At the harmonic transition-state theory on optB88-vdW//rev-vdW-DF2 level, the reaction Ru(chd)(CO)3* + O* → Ru(CO)3* + cyclo[CH(O)CH2CH2CHCHCH]* on Ru(0001) precovered with 7.5 O per nm² (1.59 nm² cell, chd: 1,3-cyclohexadiene) (remark: the same calculation in rev-vdW-DF2 missed its lab check on clean surfaces' barriers; the barrier may be too high, as the path starts above the reactants' lowest state; only an estimate, as no saddle converged; may be too fast, as any rise to the separated fragments isn't counted) shows a log10 of the forward rate constant in s⁻¹ at 200 °C, per site at unit coverages of -18.4, a log10 of the forward rate constant in s⁻¹ at 300 °C, per site at unit coverages of -12.5 and a log10 of the forward rate constant in s⁻¹ at 400 °C, per site at unit coverages of -8.3.
According to harmonic transition-state theory on rev-vdW-DF2, the reaction CH3C(O)CC(CH)O* → CH2C(O)CC(CH)O* + H* on Mo(110) (remark: this method missed its lab check on barriers) has a lg(k_fwd/s⁻¹) at 200 °C of 5.1, a lg(k_fwd/s⁻¹) at 300 °C of 6.4, a lg(k_fwd/s⁻¹) at 400 °C of 7.4 and a base-10 logarithm of the per-site reverse rate constant in s⁻¹ at 300 °C and unit coverages of 5.4.